4H-silicon carbide [P6₃mc], Al_Si-Cᵢ pair, 4H polytype, charge +3, Cs symmetry, local vibrational mode: the 3rd highest of 7 found about its light atoms by r2SCAN meta-GGA (remark: further local modes may be missing; may lie within the host's longitudinal optical band) => fraction of the mode's kinetic energy on a C atom 1.87 Å from the defect's Al atom (larger fraction of 2 such atoms) 0.30, squared amplitude of the normalised mass-weighted eigenvector on a C atom 1.87 Å from the defect Al, smaller of 2 such values 0.30, fraction of the mode's kinetic energy localized on the defect's Al atom 0.13
polar orthorhombic hafnium oxide [Pca2₁], La_Hf-N_O pair, charge +2, at a 3-fold site of O, C1 symmetry, local vibrational mode: the only one, mainly a stretch of O-N by r2SCAN meta-GGA => fraction of the mode's kinetic energy localized on the defect's N atom 0.59, modal KE fraction (O neighbour, 1.45 Å from defect N) 0.32, modal KE fraction (O neighbour, 1.48 Å from defect N) 0.08
gallium nitride, B_Ga-S_N pair, charge +1, Cs symmetry, local vibrational mode: the highest of 8 by r2SCAN meta-GGA => fraction of the mode's kinetic energy localized on the defect's B atom 0.57, KE(N)/KE(mode) for N at 1.59 Å from defect B (higher ratio of 2 such atoms) 0.11, proportion of the vibrational mode's kinetic energy carried by an N neighbour 1.59 Å away from the B of the defect (lesser share of 2 such neighbours) 0.09, modal KE fraction (N neighbour, 1.60 Å from defect B) 0.07, angle between the c axis and the displacement of the defect B atom 87 °